compound & case & functional & remark & result \\
\hline
amorphous In-Ga-Zn oxide (In:Ga:Zn = 3:1:1) & O atom (neighbours Ga at 1.93 Å (which has 5 O), Zn at 1.96 Å (4 O), Zn at 2.02 Å (4 O), In at 2.20 Å (4 O); 3.29 Å from the defect) at an O vacancy holding one H (charge -1; as H on metal; the missing O was bonded to 3 In; nearest metals In at 1.8 Å, In at 2.0 Å, In at 2.5 Å, Zn at 2.6 Å and In at 3.6 Å) & LAK on r2SCAN geometries & such values missed their lab check; a learned potential made the glass; metals trap two of the electrons, and in HSE06 such forms are almost never as stable as charge +1 & ¹⁷O NMR quadrupolar coupling parameter C_Q -2.94 MHz; quadrupole asymmetry parameter η 0.13 \\
(100) slab in vacuum with 4 cation layers cleaved from bulk θ-Al$_2$O$_3$ (space group C2/m) & indices defined for lattice constants 11.8, 2.9, 5.6 Å, nothing adsorbed & r2SCAN+rVV10 & not checked against measurements & separation of cation layers 1 and 2 (layer 1 outermost, mean of the two faces) 2.838 Å; separation of cation layers 2 and 3 (layer 1 outermost, mean of the two faces) 2.824 Å \\
amorphous Ga$_2$O$_3$ & O atom (of a hydroxyl; neighbours Ga at 1.85 Å (which has 4 O), Ga at 1.94 Å (5 O); H at 1.008 Å; 1.01 Å from the defect) at interstitial H (charge +1; as a hydroxyl; nearest metals Ga at 2.2 Å, Ga at 2.3 Å, Ga at 2.6 Å, Ga at 2.9 Å and Ga at 2.9 Å) & DFT-r2SCAN & such values missed their lab check; a learned potential made the glass; includes a lasting rearrangement of the glass & ¹⁷O NMR quadrupolar coupling parameter C_Q 4.69 MHz; quadrupole asymmetry parameter η 0.61 \\
bare Rh(111) slab & surface Rh atom (bonded to 9 Rh, and to B of the adsorbate; level with the adsorbate-free surface's top heavy atom; one of 2 alike) beside reacted BCl3 (split into BCl2 (on Rh) and Cl (on Rh)), areal coverage of 1.01 per square nanometer & r2SCAN on r2SCAN+rVV10 geometries & other products may be lower & ground-state q$_{Bader}$(Rh) -0.13 e; Bader charge of Rh with the core hole (hole charge included) -0.23 e; highest minus lowest initial-state Rh 3d5/2 core-level shift (CLS) among like atoms 0.09 eV \\